Simulation summary

crystal; space group; theory; remark; ΔH_mix relative to BaTiO3 (Pm-3m) and BaTiS3 (Pm-3m) [meV/atom]
tetragonal BaTiS2O; P4/mmm; TPSS; doubtful: it includes the strain energy of another functional's geometry; 50.11